[PBEsol on rescaled r2SCAN geometries (VASP)] Al (aluminum) (Fm-3m), Nb substituting for Al at the (111) coherent twin boundary (remark: not checked against measurements; the reference site may not be converged): segregation energy at the site closest to the fault plane (negative = bound) = -0.054 eV
[HSE06 on r2SCAN geometries (VASP)] SiC (P63mc), In on Si's site at the single Shockley stacking fault (3,1) on (0001), 4H polytype, Zhdanov numbers counted towards the Si face, charge -1 (remark: not checked against measurements; uncertain by about 0.005 eV from the potential step across the fault): segregation energy (on the site nearest the fault plane, negative if bound, from the bulk's hexagonal site, from the side of the polar fault on which the guest's energy is lower) = 0.024 eV, segregation energy (on the lowest site near the fault, negative if bound, from the bulk's hexagonal site, from the side of the polar fault on which the guest's energy is lower) = -0.072 eV
[PBEsol on r2SCAN geometries] Ru (ruthenium metal) (Fm-3m), Zr substituting for Ru at the (111) coherent twin boundary (remark: not checked against measurements): segregation energy at the site closest to the fault plane (negative = bound) = 0.245 eV, ΔE_seg (most favorable site near the fault, negative = segregation favored) = -0.099 eV
[RPBE on rescaled rev-vdW-DF2 geometries] one substitutional chlorine atom on the molybdenum sublattice 1.2 Å below the hexagonal MoSi2(10-11) surface terminated by silicon, structural relaxation displaces chlorine from the site (remark: the same calculation in rev-vdW-DF2 missed its lab check on pure metals; metastable, as the impurity lies lower away from the site; reference state: a host atom moved far off its site): solute segregation energy (zero at the corresponding site 4.6 Å deep, negative where this site is more stable) = -4.21 eV
[PBEsol on r2SCAN geometries] Zr (zirconium) (P6_3/mmc), zinc on a zirconium site at an I2-type (0001) stacking fault (remark: not checked against measurements): segregation energy at the site closest to the fault plane (negative = bound) = -0.067 eV, ΔE_seg (most favorable site near the fault, negative = segregation favored) = -0.096 eV
[r2SCAN] InN (P63mc), Ga on In's site at the I2 stacking fault on (0001), charge 0 (remark: not checked against measurements): segregation energy at the site closest to the fault plane (negative = bound) = 0.020 eV, ΔE_seg (most favorable site near the fault, negative = segregation favored) = 0.000 eV, change in fault energy per 1% of sites, estimated for a dilute random solid solution = -0.5 mJ/m²
[RPBE on r2SCAN geometries] NiAl (nickel monoaluminide) (Pm-3m), substitutional V on the Ni sublattice at an anti-phase boundary on (110), R = 1/2[1-11], after in-plane sliding away from the ideal structure (remark: not checked against measurements): segregation energy at the site closest to the fault plane (negative = bound) = -0.132 eV
[PBEsol on rescaled r2SCAN geometries (VASP)] Ge (Fd-3m), interstitial Cr at the intrinsic stacking fault on (111), charge +1 (remark: not checked against measurements): ΔE_seg, most favourable site in the fault, negative values favouring segregation = -0.018 eV
[BEEF-vdW on rescaled rev-vdW-DF2 geometries] Ni in place of one Co atom 0.1 Å below the Co/Si-terminated CoSi(100) surface (remark: the same calculation in rev-vdW-DF2 missed its lab check on pure metals): solute segregation energy (zero at the corresponding site 4.3 Å deep, negative where this site is more stable) = -0.39 eV
[RPBE on rescaled r2SCAN geometries (VASP)] Ag (elemental silver) (Fm-3m), beryllium replacing silver at the intrinsic stacking fault on the (111) plane (remark: not checked against measurements): segregation energy at the site closest to the fault plane (negative = bound) = -0.002 eV
[PBEsol on r2SCAN geometries] InP (indium(III) phosphide) (F-43m), C_In at the (110) APB, with an in-plane translation away from the ideal structure, q = +1 (remark: not checked against measurements; the reference site may not be converged): segregation energy at the site closest to the fault plane (negative = bound) = -0.755 eV
[HSE06 on r2SCAN geometries] ZnO (P63mc), Sb on O's site at the I1 stacking fault on (0001), charge -1 (remark: not checked against measurements): dopant segregation energy at the site closest to the fault plane, taken from the side of the polar fault with the lower dopant energy, negative values meaning segregation is favored = -0.078 eV, minimum segregation energy over sites near the planar fault, for the side of the polar fault on which the defect has the lower energy, negative if bound to the fault = -0.086 eV
[r2SCAN] Cu (Fm-3m), Bi on Cu's site at the intrinsic stacking fault on (111) (remark: not checked against measurements): segregation energy at the site closest to the fault plane (negative = bound) = -0.131 eV
[r2SCAN (VASP)] Au (Fm-3m), Cd on Au's site at the coherent twin boundary on (111) (remark: not checked against measurements): segregation energy at the site closest to the fault plane (negative = bound) = -0.023 eV
[HSE06 on r2SCAN geometries] GaN (gallium(III) nitride) (P6_3mc), Ge_Ga at the (10-10) IDB* inversion domain boundary, defect charge of +1 (remark: not checked against measurements): segregation energy at the site closest to the fault plane (negative = bound) = 0.034 eV, ΔE_seg (most favorable site near the fault, negative = segregation favored) = -0.105 eV
[r2SCAN] Al3Sc (Pm-3m), Pd on Al's site at the superlattice intrinsic stacking fault on (111), with a shift of 1/3[-1-12] (remark: not checked against measurements; the reference site may not be converged): segregation energy at the site closest to the fault plane (negative = bound) = -0.193 eV, change in fault energy per 1% of sites, estimated for a dilute random solid solution = -7.5 mJ/m²
[r2SCAN (VASP)] GaP (gallium(III) phosphide) (F-43m), Cd_Ga at the (110) APB, with an in-plane translation away from the ideal structure, q = -1 (remark: not checked against measurements; the reference site may not be converged): segregation energy at the site closest to the fault plane (negative = bound) = 0.246 eV, ΔE_seg (most favorable site near the fault, negative = segregation favored) = -0.162 eV
[r2SCAN+rVV10 on rescaled rev-vdW-DF2 geometries] Si-terminated TaSi2(10-12) with one Ta atom 1.2 Å below the surface replaced by Sn, structural relaxation displaces tin from the site (remark: the same calculation in rev-vdW-DF2 missed its lab check on pure metals; reference state: metastable, as a structure with a displaced host atom lies lower): solute segregation energy (zero at the corresponding site 4.2 Å deep, negative where this site is more stable) = -3.32 eV
[RPBE on r2SCAN geometries] Pt (platinum) (Fm-3m), Sb substituting for Pt at the (111) coherent twin boundary (remark: not checked against measurements): segregation energy at the site closest to the fault plane (negative = bound) = -0.090 eV
[r2SCAN] Rh (rhodium metal) (Fm-3m), Hf substituting for Rh at the (111) coherent twin boundary (remark: not checked against measurements): segregation energy at the site closest to the fault plane (negative = bound) = -0.042 eV, ΔE_seg (most favorable site near the fault, negative = segregation favored) = -0.138 eV
[HSE06 on r2SCAN geometries (VASP)] InAs (indium(III) arsenide) (F-43m), cadmium replacing indium at the intrinsic stacking fault on the (111) plane, defect charge of -1 (remark: not checked against measurements; uncertain by about 0.005 eV from the potential step across the fault): dopant segregation energy at the site closest to the fault plane, taken from the side of the polar fault with the lower dopant energy, negative values meaning segregation is favored = 0.019 eV, minimum segregation energy over sites near the planar fault, for the side of the polar fault on which the defect has the lower energy, negative if bound to the fault = 0.000 eV
[HSE06 on r2SCAN geometries (VASP)] AlN (aluminum nitride) (F-43m), carbon replacing nitrogen at the intrinsic stacking fault on the (111) plane, defect charge of -1 (remark: not checked against measurements; uncertain by about 0.02 eV from the potential step across the fault): dopant segregation energy at the site closest to the fault plane, taken from the side of the polar fault with the lower dopant energy, negative values meaning segregation is favored = 0.248 eV, minimum segregation energy over sites near the planar fault, for the side of the polar fault on which the defect has the lower energy, negative if bound to the fault = 0.001 eV
[r2SCAN] IrAl (Pm-3m), Nb_Al at the (110) APB, R = 1/2[1-11], after in-plane sliding away from the ideal structure (remark: not checked against measurements; the reference site may not be converged): segregation energy at the site closest to the fault plane (negative = bound) = -1.249 eV
[r2SCAN] Ta (tantalum metal) (Im-3m), In_Ta at the unstable stacking fault along the 1/2[1-11] slip path on (110) (remark: not checked against measurements): segregation energy at the site closest to the fault plane (negative = bound) = 0.016 eV, change in fault energy per 1% of sites, estimated for a dilute random solid solution = 9.6 mJ/m²
[r2SCAN] Nb (niobium metal) (Im-3m), Ta substituting for Nb at the (112) coherent twin boundary, translated along the interface relative to the ideal geometry (remark: not checked against measurements): segregation energy at the site closest to the fault plane (negative = bound) = -0.027 eV
[PBEsol on rescaled r2SCAN geometries (VASP)] Si (silicon) (Fd-3m), B substituting for Si at the (111) coherent twin boundary, charge state 0, with its electron or hole retained, as under heavy doping (remark: not checked against measurements): segregation energy at the site closest to the fault plane (negative = bound) = 0.018 eV, ΔE_seg (most favorable site near the fault, negative = segregation favored) = -0.010 eV
[HSE06 on r2SCAN geometries (VASP)] AlSb (aluminum antimonide) (F-43m), carbon replacing aluminum at the intrinsic stacking fault on the (111) plane, defect charge of +1 (remark: not checked against measurements; uncertain by about 0.005 eV from the potential step across the fault): dopant segregation energy at the site closest to the fault plane, taken from the side of the polar fault with the lower dopant energy, negative values meaning segregation is favored = 0.007 eV, minimum segregation energy over sites near the planar fault, for the side of the polar fault on which the defect has the lower energy, negative if bound to the fault = -0.020 eV
[PBEsol on r2SCAN geometries] RuAl (ruthenium aluminide) (Pm-3m), Al_Ru at the (110) APB, R = 1/2[1-11], after in-plane sliding away from the ideal structure (remark: not checked against measurements; the reference site may not be converged): segregation energy at the site closest to the fault plane (negative = bound) = 0.008 eV, ΔE_seg (most favorable site near the fault, negative = segregation favored) = -0.025 eV
[PBEsol on r2SCAN geometries] BN (boron nitride) (F-43m), carbon replacing nitrogen at the intrinsic stacking fault on the (111) plane, defect charge of -1 (remark: not checked against measurements): dopant segregation energy at the site closest to the fault plane, taken from the side of the polar fault with the lower dopant energy, negative values meaning segregation is favored = 0.019 eV, minimum segregation energy over sites near the planar fault, for the side of the polar fault on which the defect has the lower energy, negative if bound to the fault = -0.025 eV
[PBEsol on r2SCAN geometries] Mo (molybdenum) (Im-3m), Ni substituting for Mo at the (112) coherent twin boundary (remark: not checked against measurements): segregation energy at the site closest to the fault plane (negative = bound) = -0.216 eV, ΔE_seg (most favorable site near the fault, negative = segregation favored) = -0.464 eV
[r2SCAN] ZnTe (zinc telluride) (F-43m), F substituting for Te at the (111) coherent twin boundary, rotational twin, charge state +1 (remark: not checked against measurements): dopant segregation energy at the site closest to the fault plane, taken from the side of the polar fault with the lower dopant energy, negative values meaning segregation is favored = -0.011 eV
[rev-vdW-DF2] Ag_Ni substitutional defect in the first atomic layer of the Ni-terminated δ-Ni2Si(100) surface, axis convention b < a < c (remark: this method missed its lab check on pure metals): solute segregation energy (zero at the corresponding site 4.4 Å deep, negative where this site is more stable) = -1.30 eV